Computed values

| Crystal | System | Functional | Remark | Standard deviation over atoms of the initial-state Ru 3d shift [eV] |
|---|---|---|---|---|
| pair of Ru(0001) electrodes separated by amorphous Al2O3 | mean line of the regular Ru atoms inside the electrode in a stack | PBEsol on r2SCAN geometries | one small model of the interface; the stack has a lower, rebuilt form | 0.01 |